Calculated properties

1. monoclinic TiSnS2Se2 [Cm, #8], -2.4% uniaxial strain along [010]: HISS average DOS within approximately ±0.2 eV of the Fermi level 0.117 states/eV per atom
2. trigonal CdAl2GeO6 [P-3m1, #164]: MACE-MPA-0+D3(BJ) (machine-learned potential) isotropic shear modulus μ (Hill approximation) 61.63 GPa, isotropic Young's modulus in the Voigt–Reuss–Hill (VRH) scheme 159.1 GPa, stiffness matrix element C11 276.3 GPa, stiffness matrix element C12 129.6 GPa, stiffness matrix element C13 86.35 GPa, stiffness matrix element C33 118.4 GPa
3. CaBe2Ge2-type YIr2Si2, +2.4% uniaxial strain along [001], other dimensions held: r²SCAN mean distance to the closest neighbouring atom 2.568 Å, d_min(Si–first shell) 2.416 Å, maximum distance from Si to its first-shell neighbors 2.437 Å
4. Cd4Zn4Se7Te [Pmm2], +4.5% shear strain between [001] and [100]: HSE06 computed band gap 1.56 eV
5. CsKLaBiSe4 [P2/m]: AM05 formation energy -1.25 eV/atom
6. tetragonal LiMgBN2 [I-4m2, #119]: r²SCAN+rVV10 volume per atom 12.5 Å^3/atom
7. orthorhombic RhCo3Ni2 intermetallic [Amm2, #38]: PBEsol average DOS within approximately ±0.2 eV of the Fermi level 0.920 states/eV per atom, electron spin polarization in an energy window around EF -55.94 %, maximum atom-resolved spin moment 1.787 μB
8. tetragonal calcium osmium platinum silicide (CaOsPtSi2) [I-4m2, #119]: TM reflectivity R(λ = 589 nm) 51.76 %, refractive index at a wavelength of 589 nm 3.120, imaginary part of the refractive index at 589 nm 2.983, refractive index at a wavelength of 193 nm 2.046, imaginary part of the refractive index at 193 nm 1.810